First-principles data

Compound & Space group & System & Theory & Calculated band gap [eV] \\
\hline
SrGe2I6 & C2/m & sheet, 2 layers & LDA & 2.26 \\
orthorhombic CoIrNiW & Ama2 & - & HSE06 & 0.00 \\